{"formula": "isolated neutral S–K atom pair", "case": "zero of energy at infinitely separated atoms, lowest electronic state obtained", "xc": "scalar-relativistic MP2", "remark": "not checked against measurements", "interaction energy ΔE_int at 0.45 Å [eV]": 970.3, "interaction energy ΔE_int at 0.5 Å [eV]": 729.6, "interaction energy ΔE_int at 0.6 Å [eV]": 445.4, "interaction energy ΔE_int at 0.7 Å [eV]": 294.6, "interaction energy ΔE_int at 0.8 Å [eV]": 199.1, "interaction energy ΔE_int at 0.9 Å [eV]": 130.1}
{"formula": "an isolated pair of neutral O and K atoms", "case": "lowest electronic state found, relative to the separate atoms", "xc": "scalar-relativistic r2SCAN", "remark": "not checked against measurements", "interaction energy ΔE_int at 0.1 Å [eV]": 11203.5, "interaction energy ΔE_int at 0.125 Å [eV]": 7867.0, "interaction energy ΔE_int at 0.15 Å [eV]": 5805.0, "interaction energy ΔE_int at 0.2 Å [eV]": 3429.2, "interaction energy ΔE_int at 0.25 Å [eV]": 2158.5, "interaction energy ΔE_int at 0.3 Å [eV]": 1431.5}
{"formula": "isolated neutral S–Co atom pair", "case": "zero of energy at infinitely separated atoms, lowest electronic state obtained", "xc": "scalar-relativistic r2SCAN", "remark": "not checked against measurements; r2SCAN's free Co atom has a configuration that isn't the lowest in CCSD(T)", "interaction energy ΔE_int at 0.8 Å [eV]": 153.3, "interaction energy ΔE_int at 0.9 Å [eV]": 88.71, "interaction energy ΔE_int at 1 Å [eV]": 53.09, "interaction energy ΔE_int at 1.1 Å [eV]": 32.23, "interaction energy ΔE_int at 1.2 Å [eV]": 19.32, "interaction energy ΔE_int at 1.3 Å [eV]": 10.82}
{"formula": "isolated neutral Pt–Au atom pair", "case": "zero of energy at infinitely separated atoms, lowest electronic state obtained", "xc": "scalar-relativistic ωB97M-V", "remark": "not checked against measurements", "interaction energy ΔE_int at 0.45 Å [eV]": 8063.2, "interaction energy ΔE_int at 0.5 Å [eV]": 5588.2, "interaction energy ΔE_int at 0.6 Å [eV]": 2888.2, "interaction energy ΔE_int at 0.7 Å [eV]": 1609.4, "interaction energy ΔE_int at 0.8 Å [eV]": 934.9, "interaction energy ΔE_int at 0.9 Å [eV]": 560.1}
{"formula": "isolated neutral Ta–Re atom pair", "case": "zero of energy at infinitely separated atoms, lowest electronic state obtained", "xc": "scalar-relativistic Hartree-Fock", "remark": "not checked against measurements", "interaction energy ΔE_int at 1 Å [eV]": 268.0}
{"formula": "isolated neutral B–Co atom pair", "case": "zero of energy at infinitely separated atoms, lowest electronic state obtained", "xc": "scalar-relativistic MP2", "remark": "not checked against measurements", "interaction energy ΔE_int at 0.8 Å [eV]": 44.08}
{"formula": "isolated neutral Y–Tl atom pair", "case": "zero of energy at infinitely separated atoms, lowest electronic state obtained", "xc": "scalar-relativistic r2SCAN", "remark": "not checked against measurements", "interaction energy ΔE_int at 0.35 Å [eV]": 10663.3, "interaction energy ΔE_int at 0.4 Å [eV]": 7352.6, "interaction energy ΔE_int at 0.45 Å [eV]": 5154.4, "interaction energy ΔE_int at 0.5 Å [eV]": 3676.3, "interaction energy ΔE_int at 0.6 Å [eV]": 2013.4, "interaction energy ΔE_int at 0.7 Å [eV]": 1184.0}
{"formula": "isolated neutral Mn–Ga atom pair", "case": "zero of energy at infinitely separated atoms, lowest electronic state obtained", "xc": "scalar-relativistic CCSD(T)", "remark": "not checked against measurements; less sure, as one determinant describes the pair poorly", "interaction energy ΔE_int at 1.2 Å [eV]": 40.47}
{"formula": "an isolated pair of neutral Ga and Au atoms", "case": "lowest electronic state found, relative to the separate atoms", "xc": "scalar-relativistic MP2", "remark": "not checked against measurements", "interaction energy ΔE_int at 0.9 Å [eV]": 312.3, "interaction energy ΔE_int at 1 Å [eV]": 196.5, "interaction energy ΔE_int at 1.1 Å [eV]": 123.9, "interaction energy ΔE_int at 1.2 Å [eV]": 77.29, "interaction energy ΔE_int at 1.3 Å [eV]": 47.54, "interaction energy ΔE_int at 1.4 Å [eV]": 28.69}
{"formula": "isolated neutral Ne–Re atom pair", "case": "zero of energy at infinitely separated atoms, lowest electronic state obtained", "xc": "scalar-relativistic r2SCAN", "remark": "not checked against measurements", "interaction energy ΔE_int at 0.6 Å [eV]": 596.0, "interaction energy ΔE_int at 0.7 Å [eV]": 336.6, "interaction energy ΔE_int at 0.8 Å [eV]": 200.2}
{"formula": "isolated neutral Fe–Ga atom pair", "case": "zero of energy at infinitely separated atoms, lowest electronic state obtained", "xc": "scalar-relativistic CCSD(T)", "remark": "not checked against measurements; less sure, as one determinant describes the pair poorly", "interaction energy ΔE_int at 1.6 Å [eV]": 5.920}
{"formula": "isolated neutral Cl–La atom pair", "case": "zero of energy at infinitely separated atoms, lowest electronic state obtained", "xc": "scalar-relativistic PBE0", "remark": "not checked against measurements", "interaction energy ΔE_int at 2 Å [eV]": -2.252, "interaction energy ΔE_int at 2.2 Å [eV]": -4.316}
{"formula": "isolated neutral Rb–Pt atom pair", "case": "zero of energy at infinitely separated atoms, lowest electronic state obtained", "xc": "scalar-relativistic LDA", "remark": "not checked against measurements; lacks spin-orbit coupling, which matters here", "interaction energy ΔE_int at 1.8 Å [eV]": 2.132, "interaction energy ΔE_int at 2 Å [eV]": -1.376, "interaction energy ΔE_int at 2.2 Å [eV]": -2.572}
{"formula": "an isolated pair of neutral Ni and Os atoms", "case": "lowest electronic state found, relative to the separate atoms", "xc": "scalar-relativistic LDA", "remark": "not checked against measurements; lacks spin-orbit coupling, which matters here", "interaction energy ΔE_int at 1 Å [eV]": 137.5, "interaction energy ΔE_int at 1.1 Å [eV]": 80.55, "interaction energy ΔE_int at 1.2 Å [eV]": 46.57, "interaction energy ΔE_int at 1.3 Å [eV]": 26.14, "interaction energy ΔE_int at 1.4 Å [eV]": 13.83, "interaction energy ΔE_int at 1.5 Å [eV]": 6.385}
{"formula": "isolated neutral Tc–I atom pair", "case": "zero of energy at infinitely separated atoms, lowest electronic state obtained", "xc": "scalar-relativistic Hartree-Fock", "remark": "not checked against measurements", "interaction energy ΔE_int at 0.35 Å [eV]": 8726.4, "interaction energy ΔE_int at 0.4 Å [eV]": 6015.8, "interaction energy ΔE_int at 0.45 Å [eV]": 4342.9, "interaction energy ΔE_int at 0.5 Å [eV]": 3237.3, "interaction energy ΔE_int at 0.6 Å [eV]": 1861.3, "interaction energy ΔE_int at 0.7 Å [eV]": 1079.1}
{"formula": "isolated neutral Ne–Pb atom pair", "case": "zero of energy at infinitely separated atoms, lowest electronic state obtained", "xc": "scalar-relativistic r2SCAN", "remark": "not checked against measurements; lacks spin-orbit coupling, which matters here", "interaction energy ΔE_int at 0.9 Å [eV]": 168.3, "interaction energy ΔE_int at 1 Å [eV]": 109.1, "interaction energy ΔE_int at 1.1 Å [eV]": 69.75, "interaction energy ΔE_int at 1.2 Å [eV]": 44.59, "interaction energy ΔE_int at 1.3 Å [eV]": 28.63, "interaction energy ΔE_int at 1.4 Å [eV]": 18.51}
{"formula": "isolated neutral V–Hg atom pair", "case": "zero of energy at infinitely separated atoms, lowest electronic state obtained", "xc": "scalar-relativistic Hartree-Fock", "remark": "not checked against measurements", "interaction energy ΔE_int at 2.2 Å [eV]": 2.608, "interaction energy ΔE_int at 2.4 Å [eV]": 1.456, "interaction energy ΔE_int at 2.6 Å [eV]": 0.906}
{"formula": "an isolated pair of neutral Na and Sc atoms", "case": "lowest electronic state found, relative to the separate atoms", "xc": "scalar-relativistic ωB97M-V", "remark": "not checked against measurements", "interaction energy ΔE_int at 0.125 Å [eV]": 11456.5, "interaction energy ΔE_int at 0.15 Å [eV]": 8353.7, "interaction energy ΔE_int at 0.2 Å [eV]": 4812.3, "interaction energy ΔE_int at 0.25 Å [eV]": 3009.5, "interaction energy ΔE_int at 0.3 Å [eV]": 2023.4, "interaction energy ΔE_int at 0.35 Å [eV]": 1444.0}
{"formula": "isolated neutral H–Pt atom pair", "case": "zero of energy at infinitely separated atoms, lowest electronic state obtained", "xc": "scalar-relativistic LDA", "remark": "not checked against measurements; lacks spin-orbit coupling, which matters here", "interaction energy ΔE_int at 1 Å [eV]": 3.460, "interaction energy ΔE_int at 1.1 Å [eV]": -0.237, "interaction energy ΔE_int at 1.2 Å [eV]": -2.384, "interaction energy ΔE_int at 1.3 Å [eV]": -3.558}
{"formula": "isolated neutral Ca–Pd atom pair", "case": "zero of energy at infinitely separated atoms, lowest electronic state obtained", "xc": "scalar-relativistic PBE0", "remark": "not checked against measurements", "interaction energy ΔE_int at 0.6 Å [eV]": 928.7, "interaction energy ΔE_int at 0.7 Å [eV]": 536.6, "interaction energy ΔE_int at 0.8 Å [eV]": 310.4, "interaction energy ΔE_int at 0.9 Å [eV]": 185.4, "interaction energy ΔE_int at 1 Å [eV]": 114.2, "interaction energy ΔE_int at 1.1 Å [eV]": 71.54}
{"formula": "isolated neutral Co–Zr atom pair", "case": "zero of energy at infinitely separated atoms, lowest electronic state obtained", "xc": "scalar-relativistic r2SCAN", "remark": "not checked against measurements; r2SCAN's free Co atom has a configuration that isn't the lowest in CCSD(T); r2SCAN's free Zr atom has a configuration that isn't the lowest in CCSD(T)", "interaction energy ΔE_int at 0.9 Å [eV]": 165.8, "interaction energy ΔE_int at 1 Å [eV]": 96.29, "interaction energy ΔE_int at 1.1 Å [eV]": 55.87, "interaction energy ΔE_int at 1.2 Å [eV]": 31.49, "interaction energy ΔE_int at 1.3 Å [eV]": 16.71, "interaction energy ΔE_int at 1.4 Å [eV]": 7.859}
{"formula": "isolated neutral Mg–Os atom pair", "case": "zero of energy at infinitely separated atoms, lowest electronic state obtained", "xc": "scalar-relativistic CCSD(T)", "remark": "not checked against measurements; lacks spin-orbit coupling, which matters here", "interaction energy ΔE_int at 1 Å [eV]": 108.9, "interaction energy ΔE_int at 1.1 Å [eV]": 69.74, "interaction energy ΔE_int at 1.2 Å [eV]": 45.12, "interaction energy ΔE_int at 1.3 Å [eV]": 29.81, "interaction energy ΔE_int at 1.4 Å [eV]": 20.31, "interaction energy ΔE_int at 1.5 Å [eV]": 13.61}
{"formula": "isolated neutral Y–Sb atom pair", "case": "zero of energy at infinitely separated atoms, lowest electronic state obtained", "xc": "scalar-relativistic r2SCAN", "remark": "not checked against measurements", "interaction energy ΔE_int at 0.7 Å [eV]": 995.8, "interaction energy ΔE_int at 0.8 Å [eV]": 597.6, "interaction energy ΔE_int at 0.9 Å [eV]": 372.6, "interaction energy ΔE_int at 1 Å [eV]": 242.6, "interaction energy ΔE_int at 1.1 Å [eV]": 163.1, "interaction energy ΔE_int at 1.2 Å [eV]": 111.4}
{"formula": "isolated neutral N–La atom pair", "case": "zero of energy at infinitely separated atoms, lowest electronic state obtained", "xc": "scalar-relativistic r2SCAN", "remark": "not checked against measurements; r2SCAN's free La atom has a configuration that isn't the lowest in CCSD(T)", "interaction energy ΔE_int at 1.4 Å [eV]": -0.533, "interaction energy ΔE_int at 1.5 Å [eV]": -3.641}